First-principles data

Substitutional vanadium on the tantalum site in calcium pyrotantalate (Ca2Ta2O7) in C2/m (1-in-6 replacement) was studied in r2SCANh, where its theoretical widest gap near the Fermi level equals 4.724 eV and its theoretical gap between filled and empty levels equals 4.724 eV.

Within HSE06, substitutional tin on the arsenic site in In3AsS3 in P1 (1-in-4 replacement) (remark: doubtful: a missing or small moment may come from starting with too little spin, or none) is found to have a theoretical widest gap near the Fermi level of 0.582 eV, a theoretical gap between filled and empty levels of 0.000 eV, a net spin moment of the cell of 0.000 μB and a largest spin moment on one atom of 0.000 μB.

Within DD-RSH-CAM, potassium dithiomolybdate (K2MoO2S2) in C2/c is found to have a theoretical widest gap near the Fermi level of 4.452 eV and a theoretical gap between filled and empty levels of 4.452 eV.

Within PBEsol, a neutral Se vacancy (site 2 of 3) in Zn8S4Se3Te in P3m1 (48-atom cell) is found to have a theoretical widest gap near the Fermi level of 0.218 eV and a theoretical gap between filled and empty levels of 0.218 eV.